Calculated properties

formula	space group	system	functional	remark	result	measured
Pb2HfTiO6	P4mm	-	SevenNet-l3i5 (machine-learned potential)	without LO-TO splitting	highest zone-center phonon 763 cm⁻¹	-
Zn4GeSi3Sb8	P-4, No. 81	-	HSE06@PBE	-	computed smallest direct gap 0.855 eV	-
Co2ZrSi2	I4/mmm	-	DFT-r2SCAN	doubtful: it includes the strain energy of another functional's geometry	formation energy -0.77 eV per atom	-
MnI2	-	sheet, on the lattice of MgI2	PBE+D2	-	ionization energy 5.43 eV	-
Ta5TiC3N3	Imm2, No. 44	-	PET-OMat-S (machine-learned potential)	-	formation energy -0.76 eV per atom	-
AgIn2	P6/mmm	-	DFT-PBEsol	-	mean Fermi velocity 11.64 10⁵ m/s	-
CoSn	Pm-3m	-	PET-OMat-S (machine-learned potential)	-	formation energy 0.14 eV per atom	CoSn (P6/mmm): formation enthalpy = -30.1 kJ/mol (298 K)
BaAu2PbO4	C2/m, No. 12	-	DFT-PBE	-	shortest distance from Ba to its first shell of neighbours 2.647 Å; longest distance from Ba to its first shell of neighbours 2.778 Å	-
ScYAl2O6	P-3m1, No. 164	-	DFT-r2SCAN	-	formation energy -3.58 eV per atom	-
Sr4In2PN	Amm2	+1% uniaxial strain along [100]	DFT-PBE	-	volume 30.7 Å³ per atom	-
cupric oxide	P42/mmc, No. 131	uniaxially strained by -2% along [110]	DFT-PBE	-	lowest optical phonon at the zone centre (negative if imaginary) 171.4 cm⁻¹	-
dhcp aluminum	-	(0001) in-plane biaxial strain of +3%	DFT-PBE	-	lowest optical phonon at the zone centre (negative if imaginary) 88.13 cm⁻¹	-
CsCl-type thallium chloride	-	-	DFT (LDA)	-	electron effective mass 0.18 electron masses	electron mass = 0.56 m_e (CsCl structure, polaron mass, R point)
AuScSbCl	R3m	at 1.5 GPa	DFT-PBE	-	density 6.400 g/cm³; mean distance to the nearest neighbour 2.729 Å; mean distance from the Sc site to its 6 nearest neighbours 2.949 Å	-
CoNiSi4	C2/m, No. 12	(010) in-plane biaxial strain of -4.5%	DFT-PBE	-	longest distance from Si to its first shell of neighbours 2.689 Å; strain normal to the (010) plane 3.523 %	-
Pb2TiRuO6	P4/mmm, No. 123	-	DFT-r2SCAN	-	density of states within about 0.2 eV of the Fermi level 0.146 states/eV per atom; spin polarisation near the Fermi level -75.70 %	-
CdZn4S4Se	R3m, No. 160	uniaxially strained by -1.2% along [11-20]	DFT-PBEsol	-	lattice constant a 3.888 Å; lattice constant c 48.12 Å; density 4.636 g/cm³; mean distance to the nearest neighbour 2.347 Å; shortest distance from Zn to its first shell of neighbours 2.310 Å; longest distance from Zn to its first shell of neighbours 2.436 Å	-
zincblende gallium nitride	-	(001) biaxial strain, ε_∥ = +2.4%, ε_⊥ = 0	GW (G0W0 from PBE)	-	computed band gap 2.45 eV	unstrained GaN (zincblende, F-43m): band gap = 3.3 eV (0 K)
Ca4IBr7	Cm, No. 8	-	AM05	-	hole mass (harmonic mean over directions) 1.601 m_e	-
B6N5As	Cm, No. 8	-	DFT-HSE06	-	computed smallest direct gap 2.173 eV	-
La3Se4Br	C2/m, No. 12	-	SevenNet-l3i5 (machine-learned potential)	-	lowest optical phonon at the zone centre (negative if imaginary) 19.09 cm⁻¹	-
cubic cesium germanium iodide	Pm-3m, No. 221	-	CHGNet 0.3.0 (machine-learned potential)	-	bulk modulus 20 GPa	-
Cd2Hg2S3Se	P3m1	+1% biaxial strain in the (10-10) plane	DFT-PBE	-	lowest optical phonon at the zone centre (negative if imaginary) 23.92 cm⁻¹	-
TiSiO4	C2	+2% biaxial strain in the (010) plane	MACE-MPA-0 (machine-learned potential)	-	energy relative to the unstrained cell 4.263 meV/atom; mean in-plane stress, positive in tension 2.166 GPa	-